According to r²SCAN+rVV10 on r²SCAN geometries, the recoil ejection of GeCl from the surface of Cl-passivated 2×1 Ge(100) surface with each dimer atom capped by a single Cl (θ = 50° from the outward normal, φ random over open azimuths, GeCl kicked as a whole, 3 Ge-Ge surface bonds, Ge 2.03 Å beneath the highest atom, 1.28 nm² cell, T = 0 K) (remark: the same calculation in r2SCAN missed its lab check on differences between elements' cohesive energies) has a frozen-atom removal energy (to take neutral GeCl far away with every atom frozen) of 5.09 eV.